{"formula": "SiF2CH3 on Ir(111)", "xc": "rev-vdW-DF2", "shortest bond from adsorbate Si to surface Ir [Å]": 2.36, "C-H bond length within the adsorbate [Å]": 1.10, "C-Si bond length within the adsorbate [Å]": 1.86, "Si-F bond length within the adsorbate [Å]": 1.62}